First-principles data

Formula & Space group & System & Theory & Remark & Result \\
\hline
Al$_3$Zr & I4/mmm & ZrAl3 prototype, tI16 & PBEsol on rescaled r2SCAN geometries & not checked against measurements & bulk ballistic conductance per area at 300 K (along [110]) 0.435 ×10¹⁵ S/m² \\
diffusion of nitrogen along the Σ3 (111)[1$\bar{1}$0] symmetrical tilt grain boundary in body-centered cubic tantalum & - & - & r²SCAN & this method missed its lab check & segregation energy from its most stable site in bulk Ta (negative if bound) -0.66 eV \\
bare rutile SnO2(110) & - & ordered monolayer of the phosphonic acid C11H25O4P (R-PO(OH)2 → RPO3H* + H*, R = 11-hydroxyundecyl, H* on a surface anion), 4.66 molecules per nm², 2 per cell & r2SCAN+rVV10 on rev-vdW-DF2 geometries & not checked against measurements; sensitive to the slab's thickness; not every molecule is bonded to the surface; a proton has passed between the heads, so the equation gives their average form & reaction energy per molecule (from the uncoated surface and the gas, negative if favourable) -3.87 eV \\
a free-standing (-111) film of 6 cation layers cut from monoclinic (P21/c) Hf0.5Zr0.5O2 & - & Hf and Zr in alternate planes, with 2 H2O taken up on each face, doped with 1 Ge for Hf per 44 Å² cell, dopants in the second cation layer at the face with the higher vacuum level before doping & LDA on r2SCAN+rVV10 geometries & the same calculation in r2SCAN+rVV10 missed its lab check & segregation energy from the film's middle (negative if favorable) -0.124 eV per Ge \\
clean Ir(111) surface & - & C atom (bonded to H and 2 C, and to Ir of the surface; C-C 1.45 to 1.50 Å, C-surface Ir 2.18 Å) of intact adsorbed Ir(acac)3, surface coverage 0.63 nm⁻² & RPBE ΔSCF on r2SCAN+rVV10 geometries & not checked against measurements & core-level C 1s binding-energy shift (relative to C bonded to H and 2 C in gaseous Ir(acac)3, after adding the adsorbate-free surface's work function) 0.07 eV \\
Br-terminated Si(100)-(2×1) (one Br per dimer atom) & - & C atom (in CH3; bonded to 3 H, and to Si of the surface) of reacted InMe3 (split into C2H6BrIn (with Br from the slab, with no bond to the surface) and CH3 (on Si)), surface coverage 0.85 nm⁻² & PBEsol ΔSCF on r2SCAN+rVV10 geometries & not checked against measurements; other products may be lower & core-level C 1s binding-energy shift (relative to C bonded to 3 H and In in gaseous InMe3) -0.96 eV \\
hydroxylated monoclinic HfO2(-111), with 2.3 terminal OH and 2.3 bridging OH per nm² & - & F atom (bonded to S; 2.6 Å above the adsorbate-free surface's top heavy atom) of intact adsorbed SF4, coverage 0.76 per nm² & HSE06 ΔSCF on r2SCAN+rVV10 geometries & its lab check passed, but had no case like this; partly dissociated, with a bond stretched by over 18%; at best metastable, as a reacted form is lower & core-level F 1s binding energy (from the vacuum level of the adsorbate-free surface, calibrated to one measured line) 692.47 eV \\
am-Ga$_2$O$_3$ & - & O atom (bonded to 3 Ga; 3.24 Å from the defect) at an O vacancy (charge 0; the missing O was bonded to 3 Ga; nearest metals Ga at 1.6 Å, Ga at 1.6 Å, Ga at 2.7 Å, Ga at 3.1 Å and Ga at 3.6 Å) & r²SCAN & such values missed their lab check; a learned potential made the glass & quadrupole coupling C_Q of ¹⁷O 6.50 MHz; field-gradient asymmetry η 0.78 \\
wurtzite-structure AlN containing 16.7 at.% zinc and 16.7 at.% hafnium relative to total cations & - & (0001) film, +3% biaxial strain, Al$_{32}$Zn$_8$Hf$_8$N$_{48}$ SQS cell, homogeneous polarization switching via the h-BN-like structure & r2SCAN+rVV10 & - & mean travel of the anions relative to the cations 0.972 Å; effective charge of an anion over its travel -3.06 e \\
bixbyite Dy$_2$O$_3$ & - & C-for-O substitution & r2SCAN with HSE06 band edges & a further charge may be stable & highest stable charge 6 e \\
α-cristobalite SiO$_2$(101) with single silanols (one OH per surface Si) at 4.9 per nm² & - & reaction O-SiMe2(OMe)* + O3 → O-SiMe(OMe)(OOOMe)* (oxidant's insertion; following O-H* + SiMe2(OMe)2 → O-SiMe2(OMe)* + MeOH; the grafted Si is bonded to one O of the surface), 1.63 nm² slab cell & ωB97M-V//r2SCAN+rVV10 & not checked against measurements & adsorption energy before reaction (negative if bound) -0.27 eV; reaction energy (from the separated reactants to the product) -3.29 eV \\
substitutional F on the O site in amorphous Ga-Zn-O (Ga:Zn = 5:1) & - & 3-fold O site, pre-defect bonds to Ga of 1.79/1.88/1.91 Å & HSE06 (relaxed in HSE06) & a learned potential made the glass; not checked against measurements; one site in one model; it settled at another place or with other bonds & Fermi level, counted upwards from the conduction band minimum, at which the ion takes two electrons and parts into a neutral O vacancy and a distant ion (charge +1) -0.54 eV \\
sapphire (Al$_2$O$_3$) & - & Ag interstitial, charge +2, spin 1/2, about Ci symmetry, nucleus: O with 4 Al at 1.92 to 2.10 Å and 1 Ag at 2.07 Å, 2.07 Å from the atom with the most spin, mean of 4 alike & DD-PBE0 on HSE06 geometries & the sign means little, as η is near 1 & quadrupole coupling eQVzz/h of ¹⁷O 2.78 MHz \\
F-doped Zn$_2$SnO$_4$ (P$_{4122}$), 6.25% F_O, 3.1×10²¹ cm⁻³ & - & periodic dopant array (neutral), site among 3 Zn and 1 Sn, lattice not relaxed for doping (undoped r2SCAN), site symmetry 1, without SOC & LAK on r2SCAN geometries & not checked against measurements; another form is close in energy, and other methods may prefer it & Fermi level above the conduction band edge (undoped host with as many electrons in rigid bands) 1.902 eV; density of states at the Fermi level (undoped host with as many electrons in rigid bands) 3.5e+21 per eV per cm³ \\
missing Si atom near the SiO$_2$/4H-SiC(11$\bar{2}$0) interface & - & 0.7 Å into the 4H-SiC from interface 1, at a site bonded to 3 C + 1 O, Fermi level at the VBM of 4H-SiC, against Si & HISS & one site in one model; not converged with the cell's size; not checked against measurements & formation energy (charge -4) 21.09 eV \\
bare Mo(110) surface & - & ordered monolayer of the alcohol C8H18O (R-OH → RO* + ½ H2, R = octyl), packing density 4.77 molecules/nm², 1 per supercell & BEEF-vdW on rev-vdW-DF2 geometries & not checked against measurements & reaction energy per molecule (from the uncoated surface and the gas, negative if favourable) -1.82 eV; work function of the uncoated surface 4.79 eV \\